First-principles data

gaseous InCl2(NSi2H6) (name: dichloro(disilylamido)indium) was studied in binary-encounter-Bethe (BEB) theory on Hartree-Fock orbitals with an ωB97M-V threshold (remark: this method missed its lab check), where its peak total electron-impact ionization cross section equals 18.9 Å². An O atom (bonded to 2 Ga and 1 Zn; 3.96 Å from the defect) at interstitial H (charge -1; as H on metal; nearest metals Zn at 1.7 Å, Zn at 1.7 Å, Ga at 3.1 Å, Ga at 3.2 Å and Ga at 3.4 Å) in a-GaZnO (Ga:Zn = 1:1) was studied in DFT-r2SCAN (remark: not checked against measurements; a learned potential made the glass; usually not the lowest form at this charge; without the cell's charged background, about 0.2 eV higher per unit of positive charge; with the core hole its sign may differ), where its initial-state O 1s binding-energy shift (relative to its element's mean in the defect-free film) equals 0.08 eV and its initial-state O 1s binding-energy shift (relative to the same atom without the defect) equals -0.03 eV.